{"formula": "amorphous HfO2 surface with an OH density of 6.7 nm⁻²", "case": "tetrakis(dimethylamido)hafnium adsorbed on a full inhibitor layer of isopropanol (bound by iPrOH + OH* → C3H7O* + H2O; 5.0 per nm²), 1.19 nm² cell, gas at 10 Pa", "xc": "transition-state theory on ωB97M-V//r2SCAN+rVV10", "remark": "not checked against measurements; one patch of a glass that a learned potential made; with estimated vibrations", "log10 θ_eq of the intact molecule at 250 °C, neglecting reactions": -7.9}
{"formula": "clean W(110) surface", "case": "MoOCl4 adsorbed on a full inhibitor layer of aniline (bound by aniline → C6H6N* + ½ H2; 2.7 per nm²), less one molecule per cell,, 1.48 nm² cell, gas at 10 Pa", "xc": "transition-state theory on rev-vdW-DF2//r2SCAN+rVV10", "remark": "not checked against measurements; its electronic state is in doubt; with estimated vibrations", "log10 θ_eq of the intact molecule at 400 °C, neglecting reactions": 0.0}